Ta-V-W-Mo compound TaVW<sub>4</sub>Mo<sub>2</sub> (P-4m2, tetragonal), Vac<sub>W</sub><sup>×</sup> (site 3 of 3), periodic cell with 32 atoms
functional: DFT-LDA
density of states within about 0.4 eV of the Fermi level: 0.619 states/eV per atom